formula & space group & case & method & remark & result \\
\hline
one adsorbed H atom on an Mo(100) substrate & - & - & RPBE & the same calculation in r2SCAN+rVV10 missed its lab check on barriers; the search for paths was incomplete; a saddle lies slightly off the traced path & adatom migration barrier for hopping in the most favourable direction 0.132 eV \\
α-quartz SiO$_{2}$ & P3$_{2}$21 & Al$_{\mathrm{Si}}$–Ge$_{\mathrm{Si}}$ pair, total magnetic moment 2 μB for q = +1 and 1 μB for q = 0, metastable configuration at q = +1 & r2SCAN & the pair isn't bound at some charges; one charge would lose its carrier to a band; depends on the cell's size; from an extrapolated curve; such barriers missed their lab check, and real ones can be far lower & Marcus activation energy for hole capture by the defect in charge state 0 0.23 eV \\
gas-phase dissociative ionization e⁻ + Se(NHMe)(NEtMe) → Se(NEtMe) + NHMe⁺ (rearranged) + 2 e⁻ & - & - & PBE0-D3(BJ)//ωB97X-D3(BJ) & not checked against measurements & thermochemical onset at 0 K 8.01 eV \\
amorphous Y$_{2}$O$_{3}$ network & - & one N2 molecule, most stable location in one simulation box, center-to-nearest-atom distance in undisturbed glass: 1.99 Å, shortest contact: N···Y 2.56 Å & PBE0-D3(BJ) on r2SCAN+rVV10 geometries & not checked against measurements; a learned potential made the glass; bonds of the glass change & insertion energy (from the gas phase, negative when bound) 0.33 eV \\
Ga-O bond breaking by H2O in the water-solvated GaCl$_{2}$(H$_{2}$O)-OGa(OH)$_{2}$(H$_{2}$O) cluster model of Ga$_{2}$O$_{3}$ & - & hydrolysis pathway, in pure water, 3 extra water molecules treated explicitly & LC-ωPBE-D3(BJ)/SMD//B3LYP-D4 & this method missed its lab check; the change with temperature is unreliable; the metal has fewer neighbors than in many solids, so may react far more easily than its film; the metal may hold too few waters; ωB97M-V's barriers on metals are below measured ones; forms with a further bridge, which can be much lower, were left out & log10 of the Eyring rate constant per bond (s⁻¹) in pure water at 80 °C 6.9; log10 of the Eyring rate constant per bond (s⁻¹) in pure water at 160 °C 6.1 \\
wurtzite ZnO & - & Cr$_{\mathrm{Zn}}$, charge state +1, 3 unpaired electrons, free-carrier scattering neglected, defect concentration 1 × 10²⁰ cm⁻³, directionally averaged & r2SCAN + T-matrix and Boltzmann transport & this method missed its lab check on dopants that give free carriers; the defect's scattering is probably a little low; leaves out scattering by the defect's spin or reorientation & lattice thermal conductivity κ$_{L}$ at 200 K 50.2 W m⁻¹ K⁻¹; lattice thermal conductivity κ$_{L}$ at 400 K 25.6 W m⁻¹ K⁻¹; lattice thermal conductivity κ$_{L}$ at 600 K 16.7 W m⁻¹ K⁻¹ \\
added Fe atom in organosilicate glass (SiCOH), methyl-to-silicon ratio 2:3 & - & charge state +2, E$_{F}$ at midgap, averaged over the lowest-energy site of each cell & r2SCAN & not checked against measurements; the glass is a bond-switching model & insertion energy relative to bulk Fe 4.18 eV; solution energy relative to an isolated Fe atom -0.45 eV \\
amorphous In-Ga-Zn-O (In:Ga:Zn = 1:4:1) & - & O atom (bonded to 1 In and 2 Ga; 2.76 Å from the defect) at an O vacancy (charge 0; the missing O was bonded to 3 Ga; nearest metals Ga at 1.4 Å, Ga at 1.7 Å, Ga at 2.4 Å, Ga at 3.5 Å and In at 3.6 Å) & HSE06 on r2SCAN geometries & such values missed their lab check; a learned potential made the glass & ¹⁷O NMR quadrupolar coupling parameter C_Q 3.73 MHz \\
a free-standing (101) film of 8 cation layers cut from polar orthorhombic (Pca21) HfO2 & - & polar axis c, with 3 HF taken up on each face per 36 Å² cell & r2SCAN+rVV10 & not checked against measurements; it may have no barrier to the lower form; only metastable & deviation of the cation interplanar spacing d_1,2 from its bulk value (planes indexed from the surface with positive polarization charge) -4.6 %; deviation of the cation interplanar spacing d_2,3 from its bulk value (planes indexed from the surface with positive polarization charge) 2.1 %; deviation of the cation interplanar spacing d_3,4 from its bulk value (planes indexed from the surface with positive polarization charge) 2.0 %; deviation of the cation interplanar spacing d_4,5 from its bulk value (planes indexed from the surface with positive polarization charge) 1.7 %; deviation of the cation interplanar spacing d_5,6 from its bulk value (planes indexed from the surface with positive polarization charge) 1.5 %; deviation of the cation interplanar spacing d_6,7 from its bulk value (planes indexed from the surface with positive polarization charge) 1.3 % \\
TaN & P-62m & Si on N's site, rich limits set by the pure elements or spontaneous vacancies, ignoring other compounds & r2SCAN & not checked against measurements; may not be converged with the cell's size & dissolution energy of Si from bulk Si (Ta-rich) 3.89 eV; dissolution energy of Si from bulk Si (N-rich) 6.59 eV \\
thermal ALD of copper on the (111) surface of Cu from [Cu(N,N'-dimethylacetamidinate)]2 and then H$_{2}$O$_{2}$ & - & doses: 10 Pa for 2 s then 100 Pa for 10 s, with 5 s purges, Me-amd: N,N'-dimethylacetamidinate & a mean-field microkinetic model on optB88-vdW//rev-vdW-DF2 (worse than guessing on published processes) & this model missed its lab check; the precursor already loosens a ligand as it lands; the model has no sink for the precursor's carbon, so any that stays limits growth; saturation is unsure, as dense layers rebuild the surface; unlimited, CVD-like growth from an endless supply of gas & net growth per cycle of copper at a deposition temperature of 300 °C 5600 atoms/nm²; net growth per cycle of copper at a deposition temperature of 400 °C 160000 atoms/nm² \\
monoclinic ScAl$_{7}$N$_{8}$ & Cm & Sr$_{\mathrm{Al}}$, chemically ordered alloy, 2a site, 4 N neighbors, mean bond length 1.91 Å & r2SCAN & this charge state isn't settled & strontium Bader net charge at a total defect charge of +2 1.46 e; strontium Bader net charge at a total defect charge of +1 1.43 e \\
zinc-blende InP & - & Ti$_{\mathrm{In}}$, total magnetic moment 0 μB for q = +1 and 1 μB for q = 0 & DD-r2SCAN & such barriers missed their lab check, and real ones can be far lower & classical barrier to electron trapping by the defect in charge state +1, from configuration-coordinate curves 0.53 eV; Marcus electron-capture barrier, q = +1 0.45 eV; classical h⁺ capture barrier (CCD curve crossing, q$_{initial}$ = 0) 0.42 eV; Marcus activation energy for hole capture by the defect in charge state 0 0.41 eV \\
dissociation of adsorbed Al(C$_{2}$H$_{5}$)F$_{2}$ into adsorbed Al(C$_{2}$H$_{5}$)F and F on the Al/Ru-terminated RuAl(110) surface & - & - & r2SCAN+rVV10//rev-vdW-DF2 & the same calculation in rev-vdW-DF2 missed its lab check; the slab's lower magnetic state isn't used; the top lies below the separated reactants or products & forward activation barrier from the adsorbed reactant 0.47 eV; apparent activation energy relative to the gas-phase reactant -1.72 eV \\
MgF$_{2}$ surface with (110) orientation & - & reaction Mg(OiPr)* + F* → Mg vacancy + MgF(OiPr)(g) at a top Mg atom (originally bonded to 5 F), surface area of 1.58 nm² per cell & RPBE//r2SCAN+rVV10 & not checked against measurements & etch product desorption energy 3.95 eV \\
amorphous oxide of In and Ga in the atomic ratio 1:2 & - & Ga atom (bonded to 4 O; 2.55 Å from the defect) at an O vacancy (charge +2; the missing O was bonded to 2 In and 1 Ga; nearest metals In at 1.6 Å, Ga at 2.6 Å, In at 2.6 Å, Ga at 3.1 Å and Ga at 3.6 Å) & HSE06 on r2SCAN geometries & such values missed their lab check; a learned potential made the glass; includes a lasting rearrangement of the glass & C_Q(⁷¹Ga) 43.4 MHz \\